compound, symmetry, method, result
Sc4TaCo5, P4/mmm, r2SCAN meta-GGA, intraband plasma frequency 2.83 eV; RMS Fermi velocity 3.47 ×10⁵ m/s; product of resistivity and mean free path 23.6 ×10⁻¹⁶ Ω m²; minimum unscreened plasma frequency 1.46 eV; largest principal plasma frequency 3.31 eV; best-axis ρλ 17.4 ×10⁻¹⁶ Ω m²
ordered Hf0.5Zr0.5Pt3, P4/mmm, r2SCAN meta-GGA, intraband plasma frequency 2.20 eV; RMS Fermi velocity 7.14 ×10⁵ m/s; product of resistivity and mean free path 80.5 ×10⁻¹⁶ Ω m²; minimum unscreened plasma frequency 2.20 eV; largest principal plasma frequency 2.21 eV; best-axis ρλ 80.4 ×10⁻¹⁶ Ω m²
RuRhAl2, Fm-3m, r2SCAN meta-GGA, intraband plasma frequency 6.54 eV; RMS Fermi velocity 9.46 ×10⁵ m/s; product of resistivity and mean free path 10.9 ×10⁻¹⁶ Ω m²
SrIrZn2, Cmcm, r2SCAN meta-GGA, intraband plasma frequency 4.24 eV; RMS Fermi velocity 5.11 ×10⁵ m/s; product of resistivity and mean free path 15.9 ×10⁻¹⁶ Ω m²; minimum unscreened plasma frequency 2.78 eV; largest principal plasma frequency 5.19 eV; best-axis ρλ 11.7 ×10⁻¹⁶ Ω m²
V3Co4Ga, P4/mmm, r2SCAN meta-GGA, intraband plasma frequency 1.91 eV; RMS Fermi velocity 1.95 ×10⁵ m/s; product of resistivity and mean free path 27.9 ×10⁻¹⁶ Ω m²; minimum unscreened plasma frequency 1.58 eV; largest principal plasma frequency 2.06 eV; best-axis ρλ 24.6 ×10⁻¹⁶ Ω m²
Sc2Rh4GaSn, R-3m, r2SCAN meta-GGA, intraband plasma frequency 3.82 eV; RMS Fermi velocity 3.36 ×10⁵ m/s; product of resistivity and mean free path 13.5 ×10⁻¹⁶ Ω m²; minimum unscreened plasma frequency 3.80 eV; largest principal plasma frequency 3.88 eV; best-axis ρλ 13.3 ×10⁻¹⁶ Ω m²
La2Rh3AgGe4, P-4m2, r2SCAN meta-GGA, intraband plasma frequency 3.97 eV; RMS Fermi velocity 4.26 ×10⁵ m/s; product of resistivity and mean free path 14.2 ×10⁻¹⁶ Ω m²; minimum unscreened plasma frequency 2.66 eV; largest principal plasma frequency 4.49 eV; best-axis ρλ 11.3 ×10⁻¹⁶ Ω m²
Y2TaB6, P6/mmm, r2SCAN meta-GGA, intraband plasma frequency 4.66 eV; RMS Fermi velocity 6.77 ×10⁵ m/s; product of resistivity and mean free path 16.3 ×10⁻¹⁶ Ω m²; minimum unscreened plasma frequency 4.49 eV; largest principal plasma frequency 4.98 eV; best-axis ρλ 16.0 ×10⁻¹⁶ Ω m²